r2SCAN+rVV10 gives an α-In2Se3-type monolayer of AlInSe3 (Se-Al-Se-In-Se from the bottom) (the polar form is the one with its fourfold metal below, in the reversed form with its fourfold metal above, on the polar form's lattice) (remark: not checked against measurements) a shortest Al–Se bond length for 6-coordinate Al of 2.54 Å, a longest Al-Se distance for 6-coordinate Al of 2.72 Å, a shortest In–Se bond length for 4-coordinate In of 2.52 Å and a longest In-Se distance for 4-coordinate In of 2.61 Å.